Simulation summary

At the r2SCAN meta-GGA level, tetragonal (P42/nmc) ZrO2 with Si on 12.5% of the cation sites, with the dopants filling adjacent cation planes in turn, normal to the polar phase's b axis (stress-free, Zr28Si4O64 cell) (remark: the same calculation in r2SCAN+rVV10 missed its lab check) shows a mean static dielectric constant at fixed strain of 31.0, a smallest eigenvalue of the static ε_r tensor at zero strain change of 22.8, an intermediate principal static dielectric constant at constant strain of 33.9 and a largest eigenvalue of the static dielectric tensor at fixed strain of 36.3.
According to DFT-LDA, yttrium-doped Hf0.5Zr0.5O2 in the polar Pca2_1 phase, Y on 6.25% of cation sites with compensating V_O on 1.56% of O sites ((001) film, equibiaxial strain -1%, one SQS realization, cell contents Hf15Zr15Y2O63) (remark: not checked against measurements) has a mean static dielectric constant at fixed strain of 22.2, a static dielectric constant normal to the film at fixed strain of 24.1, a tr(ε_∞)/3 of 5.25, a clamped static relative permittivity along a (long axis) of 19.3, a static dielectric tensor component ε_22 at constant strain of 23.4 and a clamped static relative permittivity along the polar axis c of 24.1.
At the DFT-LDA level, tetragonal P42/nmc HfO2 with Al and Ta substituting 6.25% and 6.25% of the cations, respectively (epitaxially strained to the (001) plane of the polar phase at -2% biaxial strain, in its own lowest-energy orientation, single Hf28Al2Ta2O64 SQS) (remark: the same calculation in r2SCAN+rVV10 missed its lab check; the tetragonal cell is distorted, and is tetragonal only on average) shows a mean static dielectric constant at fixed strain of 24.6, an out-of-plane static k value at fixed strain (4-fold axis perpendicular to the film plane) of 18.0, a smallest eigenvalue of the static ε_r tensor at zero strain change of 17.8, an intermediate principal static dielectric constant at constant strain of 26.1 and a largest eigenvalue of the static dielectric tensor at fixed strain of 29.9.
According to r2SCAN+rVV10 with PBEsol's Born charges and ε∞, perovskite SrTiO3 with 1 Hf for Ti in 4 formula units ((110) film at 0% biaxial strain, space group P1, pseudocubic axes a ≤ b, single domain at 0 K and fixed strain) (remark: this method missed its lab check; for one orientation of the dopants; the cell is polar, so this may be a frozen ferroelectric's response; omits the quantum motion that keeps real SrTiO3 non-polar) has a mean static dielectric constant ε_0 of 91.3, an out-of-plane static κ of 93.2, a static relative permittivity along the a axis of 103, a static dielectric tensor component ε_bb of 112 and a static relative permittivity along the c axis of 58.2.
According to DFT-LDA, ZrO2 in the tetragonal P42/nmc structure with Li replacing 6.25% of the cations, charge-balanced by vacancies on 4.69% of the O sites (cell and ions relaxed to zero stress, single Zr30Li2O61 SQS cell) (remark: the same calculation in r2SCAN+rVV10 missed its lab check; the tetragonal cell is distorted, and is tetragonal only on average; linear only in small fields) has a mean static dielectric constant at fixed strain of 29.9, a smallest eigenvalue of the static ε_r tensor at zero strain change of 26.0, an intermediate principal static dielectric constant at constant strain of 28.0 and a largest eigenvalue of the static dielectric tensor at fixed strain of 35.6.
According to HSE06 hybrid DFT, polar orthorhombic (Pca21) Hf0.5Zr0.5O2 with Ge on 3.12% of the cation sites and Ti on 3.12% of the cation sites (stress-free, one quasi-random Hf15Zr15GeTiO64 cell) has a mean static dielectric constant at fixed strain of 25.1, a clamped static relative permittivity along a (long axis) of 20.3, a static dielectric tensor component ε_22 at constant strain of 27.7 and a clamped static relative permittivity along the polar axis c of 27.4.
According to r2SCAN meta-GGA, Gd-doped m-ZrO2 (P21/c), 6.25 cat% Gd, with 1.56% compensating O vacancies (epitaxially strained to the (001) plane of the polar phase at -2% biaxial strain, in its own lowest-energy orientation, single Zr30Gd2O63 SQS) (remark: not checked against measurements) has a mean static dielectric constant at fixed strain of 18.9, an out-of-plane static permittivity at fixed strain, long axis along the film normal and twofold axis in plane of 16.4, a tr(ε_∞)/3 of 4.79, a smallest eigenvalue of the static ε_r tensor at zero strain change of 16.1, an intermediate principal static dielectric constant at constant strain of 19.8 and a largest eigenvalue of the static dielectric tensor at fixed strain of 20.8.
According to DFT (PBEsol), Hf0.5Zr0.5O2 in the tetragonal P42/nmc structure with Al replacing 12.5% of the cations, charge-balanced by vacancies on 3.12% of the O sites (epitaxially strained to the (001) plane of the polar phase at +2% biaxial strain, in its own lowest-energy orientation, single Hf14Zr14Al4O62 SQS) (remark: the same calculation in r2SCAN+rVV10 missed its lab check; the tetragonal cell is distorted, and is tetragonal only on average) has a mean static dielectric constant at fixed strain of 27.4, a clamped out-of-plane static dielectric constant with the c axis lying in the film plane of 29.3, a smallest eigenvalue of the static ε_r tensor at zero strain change of 21.1, an intermediate principal static dielectric constant at constant strain of 29.5 and a largest eigenvalue of the static dielectric tensor at fixed strain of 31.5.